With HSE06 hybrid DFT, we obtain for Co at the Ga position in InGaZnO$_4$ (IGZO) (P2/m, no. 10) (ordered cations, ground-state configuration in each charge state) (remark: not checked against measurements) a (0/−1) acceptor level above the valence band of 2.10 eV, a dε(0/-1)/dP, referenced to the VBM of 12 meV/GPa and a pressure dependence of the (0/-1) level depth below E$_C$, d(E$_C$ − E$_T$)/dP of 12 meV/GPa. With r2SCAN+rVV10, we obtain for the reaction O-H* + VO(OiPr)3 → O-VO(OiPr)2* + iPrOH (first ligand exchange) on α-cristobalite SiO2(101) with 4.9 single silanols per nm² (1.63 nm² cell) a Bader atomic charge Q(H) of the reacting atom in the transition-state structure of 0.65 e and a Bader atomic charge Q(V) of the reacting atom in the transition-state structure of 2.25 e. Calculations on a complex of O at the As position and Si at the As position in GaAs (gallium arsenide) (charge 0, atom: Si with 4 Ga at 2.34 to 2.40 Å, part of the defect) with r2SCAN ΔSCF (remark: such values missed their lab check; one k-point can split like atoms by about 0.3 eV; the frozen core may make Si's shifts 10 to 20% too large) yield a Si 2p XPS chemical shift vs. Si on the Ga site (q = +1) of -2.61 eV, an initial-state component of the Si 2p XPS chemical shift, referenced to silicon substituting for gallium in the +1 charge state of -2.55 eV and a final-state component of the Si 2p CLS (vs. Si_Ga with q = +1) of -0.06 eV. With LDA on r2SCAN+rVV10 geometries, we obtain for a free-standing (111) slab of polar orthorhombic (Pca21) HfO$_2$ with 5 cation layers (polar axis: c, cell: 1x2 (90 Å²), adsorbates: OH⁻ (positive face) and H⁺ (negative face), pairs per cell: 3) (remark: not checked against measurements) a ΔE$_{bulk}$ of the parent phase relative to the m-phase (P21/c) of 48.6 meV per cation. Calculations on the reaction H2* → 2 H* on Al-terminated RuAl(100) precovered with 14.9 F per nm² (supercell area of 1.07 nm²) with harmonic transition-state theory on RPBE//rev-vdW-DF2 (remark: the surface itself rearranges) yield a log10(k$_1$/s⁻¹), forward step, T = 200 °C of -10.8, a log10(k$_1$/s⁻¹), forward step, T = 300 °C of -7.2, a log10(k$_1$/s⁻¹), forward step, T = 400 °C of -4.7, a common logarithm of the rate constant of the back reaction in s⁻¹ per site, at 300 °C and unit coverages of -7.6 and a log10 of the reactive sticking coefficient at 300 °C, neglecting site blocking by the layer of -19.7. Calculations on the gas-phase reaction TaO(OiPr)3 → Ta(O)H(OiPr)2 + Me2CO with CCSD(T)//PBE0-D3(BJ) (remark: not checked against measurements) yield a molar enthalpy of reaction, Δ_rH_m, at 298 K of 208.7 kJ mol⁻¹. Calculations on PhEt adsorbed on Mo(321) (PhEt: ethylbenzene) with rev-vdW-DF2 (remark: this method missed its lab check) yield an adsorption energy E$_{ads}$ (negative = bound) of -2.62 eV and a formation energy with CH$_4$(g) and H$_2$(g) as reference states of 4.88 eV. With RPBE//rev-vdW-DF2, we obtain for the reaction Ru(CH2CHCHCH2)(PhEt)* → Ru(CH2CHCHCH2)* + PhEt* on Ru(0001) precovered with 3.8 NH per nm² (1.59 nm² cell, PhEt: ethylbenzene) (remark: the reactant is unbound in this method, so this means little; the top lies below the separated reactants or products) an E$_{TS}$ − E$_{IS}$, with the adsorbed reactant as initial state of -0.05 eV. With r2SCAN+rVV10, we obtain for a C atom (in C7H6O; bonded to H, O and C, and to Si of the surface) of reacted benzaldehyde (inserted into a surface Si-Si bond) on OH- and H-passivated Si(100)-2×1 (one of each per dimer, OH lining one side of the row and H the other) (surface coverage 0.85 nm⁻²) (remark: other products may be lower) a bond distance R(C–H) of 1.10 Å, a bond distance R(C–O) of 1.42 Å, a bonded C–C distance of 1.50 Å, a C–Si(surf) bond length of 1.94 Å and a vertical distance above the highest heavy atom of the adsorbate-free surface of 0.0 Å. With LAK + Boltzmann transport with a constant mean free path, we obtain for Al$_3$La$_2$Ge$_4$ (Cmce, no. 64) (r²SCAN geometry, a < c < b setting) (remark: the same calculation in r2SCAN missed its lab check; the mean Hall coefficient's sign depends on the scattering that is assumed; so anisotropic that a polycrystal's value can lie far from the mean) an ordinary Hall coefficient for B ∥ a and ω$_{cτ}$ ≪ 1 at 295 K (R$_H$ < 0 for electrons) of -6.48 ×10⁻¹⁰ m³/C, an ordinary R$_H$ at 295 K (H ∥ b, low-field limit, negative if electron-like) of 4.03 ×10⁻¹⁰ m³/C, a low-field ordinary R$_H$ (295 K, H ∥ c) of -4.69 ×10⁻¹⁰ m³/C and an orientation-averaged normal Hall coefficient at 295 K (low field, negative for n-type conduction) of -2.38 ×10⁻¹⁰ m³/C. With transition-state theory on HSE06-D3(BJ)//r2SCAN+rVV10, we obtain for the reaction N-H* + Ru(EtCp)2 → N-Ru(EtCp)* + EtCpH (Ru(EtCp)2 = bis(ethylcyclopentadienyl)ruthenium) at a full inhibitor layer of 1,2,4-triazole (bound by triazole + NH2* → C2H2N3* + NH3; 3.4 per nm²), less one molecule per cell, on amorphous Si$_3$N$_4$, surface groups: 4.3 NH$_2$/nm² + 4.3 NH/nm² (1.16 nm² surface unit cell, gas-phase pressure of 10 Pa) (remark: not checked against measurements; its edge-sharing tetrahedra may be unusually reactive; one patch of a glass that a learned potential made; the slab has a lower form; with estimated vibrations) a log10(net TOF / s⁻¹) at 150 °C, without competing reactions of -27.3, a log10(net TOF / s⁻¹) at 250 °C, without competing reactions of -22.4 and a log10(net TOF / s⁻¹) at 350 °C, without competing reactions of -19.0. Calculations on H_i near the SiO$_2$/4H-SiC interface, polar (0001) and (000-1) faces (2.0 Å into the amorphous SiO2 from interface 2, the C face, (000-1), of 4H-SiC against SiO2, bonded to 1 O at charge +1, bonded to 1 C at charge -1) with HSE06 hybrid DFT (remark: one site in one model; a metastable level; the H stays a proton, with its electrons on the stack's own atoms; its depth differs with its charge; this method missed its lab check) yield a position of the 0/-1 charge transition level relative to the valence-band maximum of 4H-SiC of 1.33 eV, an E$_C$ − E(0/-1) for 4H-SiC of 1.81 eV, a thermodynamic charge-state transition energy (0/-1) measured from the valence band top of amorphous SiO$_2$ of 3.60 eV and a conduction band minimum of amorphous SiO$_2$ minus the (0/-1) charge transition level of 3.87 eV. Calculations on Cl on O's site in monoclinic ZrO2 (P21/c) (charge 0, spin 1/2, on the O site with 3 Zr at a mean 2.09 Å, about C1 symmetry, nucleus: Zr with 7 O at 2.03 to 2.32 Å, 4.02 Å from the atom with the most spin) with r2SCAN on HSE06 geometries (remark: hardly checked against measurements for such a metal; the orbital term is left out, and may be large; the isotropic part lacks core polarization; in a test radical the isotropic part was over 25% off the all-electron value) yield a ⁹¹Zr dipolar hyperfine term T (A∥ = a$_{iso}$ + 2T) of 0.94 MHz. Calculations on substitutional N on the O site in amorphous Ga-Zn-O (Ga:Zn = 1:2) (oxygen site, original nearest neighbors: Ga 1.89 Å, Zn 1.96 Å, Zn 2.01 Å, Zn 2.02 Å) with HISS (remark: a learned potential made the glass; not checked against measurements, and a related check on crystals missed; a single hole may be bound too weakly; one site in one model) yield a (+1/0) donor level below the conduction band of 1.17 eV, a (0/−1) acceptor level below the conduction band of 1.26 eV, a (+1/0) donor level above the valence band of 2.54 eV and a (0/−1) acceptor level above the valence band of 2.45 eV. Calculations on the open step along [11-2] on the (111) surface of Al3Sc (L12 structure, unreconstructed, one layer high, from the vicinal (132) surface with terraces 5.8 Å wide, lowest-energy edge termination in PBEsol at midway chemical potentials, whose least coordinated atom is Sc with 6 neighbours, with 0.33 more Sc atoms per period than the crystal and its terraces would have) with GGA-PBEsol yield a drop in ledge energy per repeat length on geometry optimization of 38 meV, a total coordination deficit per step period relative to the terraces (r$_{cut}$ = 3.46 Å) of 8, a unit cell length along the step edge of 9.98 Å and a ledge height of 2.35 Å. Calculations on a Zn atom (bonded to 3 O at 1.91 to 2.01 Å and 1 N at 2.07 Å; bonded to the added N; 1.4 Å into the amorphous In3GaZn2O8 from the interface) at N on O's site with added H (charge 0; 2.4 Å into the amorphous In3GaZn2O8 from the interface) in a stack of amorphous In$_3$GaZn$_2$O$_8$ capped with amorphous HfO$_2$ with HSE06 hybrid DFT (remark: one small model of the interface; a lower structure may be missing) yield a Zn IAO charge (ground state) of 1.52 e.